DFT results

Task: estimate the r2SCAN, intrinsic part, bands filled at 300 K result for the tin telluride SnTe2 (P-3m1).
Answer: collinear spin Hall conductivity from r2SCAN with spins parallel to the spin current 25 ħ/e S/cm and σSH (r2SCAN) 81 ħ/e S/cm

Task: estimate the DFT-HSE06 result for the hafnium titanium oxide Hf3TiO8 (P-1).
Answer: calculated band-gap energy 4.59 eV